Simulation summary

* Mo(110) with half a monolayer of O adsorbed at three-fold hollows in a (2×1) pattern, surface O atom (bonded to 3 Mo, and to Si of the adsorbate; 0.3 Å above the adsorbate-free surface's top heavy atom; one of 2 alike) beside reacted Si2Cl6 (split into Cl4Si2 (on O) and 2 × Cl (on Mo)), surface concentration Γ = 0.89 nm⁻²: r²SCAN+rVV10 (remark: other products may be lower) d_min(O–Mo) 2.18 angstrom, maximum bond distance r_max(O–Mo) 2.34 angstrom, d(O–Si_ads) 1.65 angstrom